Within r2SCAN meta-GGA, the recoil ejection of O from the surface of bare anatase TiO2(101) (outward normal impulse on the oxygen atom, bound to the surface via 3 titanium neighbors and recessed 0.64 Å from the highest atom, 1.16 nm² simulation cell at 0 K) is found to have a mean length of its O-Ti bonds to the surface (before the kick) of 1.98 Å, a Bader charge of the kicked O (before the kick) of -1.18 e and a mean Bader charge of the Ti bonded to it (before the kick) of 2.23 e.